DFT results

RhMnTe (F-43m, No. 216), (110) face, d_slab = 8.6 Å / DFT-PBEsol / mean nearest-neighbor separation 2.540 angstrom / film thickness measured between the outermost atomic centers 6.751 angstrom / minimum distance between any two atoms 2.430 angstrom
Sc2InSe (P63/mmc), (11-20) surface, 7.3 Å film / DFT-PBEsol / workfunction 3.22 eV
AlHg2AgTe4 (I-42m, No. 121) / DFT-PBEsol / elastic tensor component C33 56.49 GPa / elastic tensor component C44 21.92 GPa / ν_VRH 0.347
AlWTaTi (F-43m, No. 216), Nb atom occupying a Ti lattice site (Nb_{Ti}), substituted fraction x = 1/8 / r²SCAN+SOC (remark: doubtful) / DOS within ~0.4 eV of EF 0.657 states/eV per atom
GaIn2Mg6 (P-62m, No. 189), Cd atom occupying an In lattice site (Cd_{In}), substituted fraction x = 1/6 / DFT-r2SCAN (remark: doubtful) / DOS within ~0.4 eV of EF 0.291 states/eV per atom
Cu5Pt (Cm, No. 8) / DFT (LDA) / DOS within ~0.4 eV of EF 0.369 states/eV per atom
NiMo9Si6 (C2, No. 5), neutral Si vacancy defect (Vac_{Si}) (next to 9 Mo and 1 Ni), supercell size: 32 atoms, reference: pure elements / MACE-MPA-0 (machine-learned potential) / formation enthalpy 3.21 eV
Zn4Se3Te (I-42m, No. 121) / DFT-r2SCAN / unit-cell parameter a 5.779 angstrom / c 11.55 angstrom
SrPtPoO6 (P312), (11-20) surface, 10.8 Å film / DFT-PBEsol (remark: doubtful: the cell isn't fully relaxed) / VBM depth below vacuum 5.79 eV
Ga4PtY (Cmcm, No. 63), (110) face, d_slab = 4.1 Å / DFT-HSE06 / workfunction 3.97 eV
PtSnS2Se2 (C2/m, No. 12), freestanding sheet, 1 layer thick / PET-OMat-S+D3(BJ) (machine-learned potential) / cleavage energy Ecl 0.45 J m⁻²
BaSbAs2 (C2/m), neutral Ba vacancy, 32-atom cell, from the pure elements / DFT-HSE06 (remark: doubtful: it includes the strain energy of another functional's geometry) / formation enthalpy 4.21 eV
IrSr2, (110) thin film, t ≈ 8 Å, outermost Ir atoms replaced with Co / DFT-PBEsol / mean nearest-neighbor separation 3.072 angstrom / out-of-plane distance between the outermost atoms 5.084 angstrom / nearest-neighbor distance between a substituted site and the rest of the film 3.082 angstrom
RhTaO4 (P2/c), (001) surface, 7.7 Å film / DFT-PBEsol / γ_surf 1.78 J m⁻²
Ca3Pd2 (P4/mbm), (101) surface, 14.5 Å film / HISS / DOS within ~0.2 eV of EF 0.449 states/eV per atom
WTaS4 (Pmmn, No. 59), neutral S vacancy defect (Vac_{S}) (next to 2 Ta and 1 W), 24-atom supercell / MS1 / DOS within ~0.4 eV of EF 0.359 states/eV per atom
AlCa2Sr (P4/mmm, No. 123), (110) face, d_slab = 8.0 Å / DFT (LDA) / γ_surf 0.71 J m⁻²
InRuSc (I4mm, No. 107), (110) face, d_slab = 11.8 Å / HISS / calculated bandgap energy 0.00 eV
ZnAs2 (P4_32_12, No. 96), (001) face, d_slab = 9.7 Å / MS0 / electron affinity 3.50 eV
C54-TiSi2, (110) face, d_slab = 4.1 Å / r²SCAN+D3(BJ) / γ_surf 2.41 J m⁻²
Ni6Sc2Si (P-3m1, No. 164) / DFT-PBEsol / elastic tensor component C33 254.7 GPa / elastic tensor component C44 26.51 GPa / ν_VRH 0.386 / aggregate compressional wave velocity VP 5.761 km s⁻¹ / transverse sound velocity vt of the polycrystalline aggregate 2.482 km s⁻¹ / elastic-constant Debye temperature TD 358.3 K
SnPd2Ti (I4/mmm, No. 139), (100) face, d_slab = 8.5 Å / rev-vdW-DF2 / workfunction 4.43 eV
Sr3IrN3 (P63/m), C substituting for N, 1 in 12 / DFT-r2SCAN / DOS within ~0.4 eV of EF 0.551 states/eV per atom
GaAl4BN6 (P3), O substituting for N (site 1 of 4), 1 in 18 / WC / total magnetization of the cell 0.965 μ_B / largest on-site spin moment 0.112 μ_B
Ca3AuIn3Si2 (P-62m) / PET-MAD-S 1.6 (machine-learned potential) / cell volume per atom 23.1 Å^3/atom
Ti2N2O (Cmc2_1, No. 36) / DFT-PBEsol / heat of formation -1.87 eV atom⁻¹
Ru4Co2Ge2Si (Amm2, No. 38) / optB88-vdW (remark: doubtful: it includes the strain energy of another functional's geometry) / heat of formation -0.05 eV atom⁻¹
beta-GaSe (P6_3/mmc, No. 194), Ni atom occupying a Ga lattice site (Ni_{Ga}), substituted fraction x = 1/16 / PBEsol+SOC (remark: doubtful: the moment doesn't fit the electron count, so bands are partly filled on this k-mesh) / total magnetization of the cell 0.769 μ_B / largest on-site spin moment 0.486 μ_B / largest single-atom μ_orb (magnitude) 0.171 μ_B
ZnCa2NAs (P2_1/m, No. 11), (010) face, d_slab = 3.8 Å / DFT-HSE06 / VBM depth below vacuum 3.04 eV
YNa2KCl6 (R-3, No. 148) / PET-MAD-S 1.6+D3(BJ) (machine-learned potential) / GH 7.39 GPa / VRH-averaged elastic modulus E 19.82 GPa / elastic tensor component C11 26.96 GPa / elastic tensor component C12 14.09 GPa / elastic tensor component C13 18.48 GPa / elastic tensor component C33 34.26 GPa
Ti4VBi2 (I4/mcm) / DFT-PBEsol / incompressibility 76 GPa
TaMo2Se2Te4 (P3m1), neutral Te vacancy (site 4 of 4), 36-atom cell / r²SCAN+rVV10 / average nearest-neighbor outward relaxation at the defect site -0.089 angstrom / maximum displacement of a host atom from its unrelaxed position 0.111 angstrom